* H-terminated Si(110) except at the reaction site, reaction Si3H8(g) → Si2H5* + SiH3* (dissociative adsorption) at two top atoms that surface each other across a trough (bare Si and bare Si), cell cross-section 1.25 nm² parallel to the surface: r2SCAN+rVV10 Si-Si distance at the transition state (a bond that the reaction forms, shorter of two) 2.65 Å, Si-Si distance at the transition state (a bond that the reaction forms, longer of two) 3.13 Å, TS bond length of the Si–Si bond that is cleaved 2.40 angstrom, lower bound on the magnitude of the imaginary frequency at the transition state 107 cm^-1